Within r²SCAN+rVV10, Y3BiO4Se2 (space group Amm2) (+1% biaxial strain in the (010) plane) is found to have a strain-induced change in total energy of 1.667 meV atom⁻¹ and a mean in-plane stress (negative in compression) of 1.768 GPa. Hf$_8$N$_5$ (space group #115) (uniaxial strain ∥ [001]: +3.6%, transverse dimensions constant) was studied in PET-OMat-S (machine-learned potential), where its strain-induced change in total energy equals 16.15 meV atom⁻¹ and its uniaxial stress σ (positive in tension) equals 9.680 GPa. Within DFT (LDA), a 2D sheet of WSSe (+1.6% equibiaxial in-plane strain) is found to have a strain-induced change in total energy of 7.631 meV atom⁻¹ and a mean normal membrane stress (tension positive) of 2.630 N/m. TaWO$_5$ (space group #38) (biaxially strained by +3% in the (100) plane) was studied in PET-OMAD-S (machine-learned potential), where its strain-induced change in total energy equals 38.20 meV atom⁻¹ and its mean in-plane stress (negative in compression) equals 13.95 GPa.